First-principles data

Co at the grain boundary of a Σ5 (001) twist bicrystal of fcc Ir (1.35 solute atoms per nm²) was studied in r2SCAN meta-GGA (remark: this method missed its lab check), where its ΔE_seg of the lowest-energy segregation site vs. the most stable bulk Ir site (negative = favourable) equals -0.15 eV.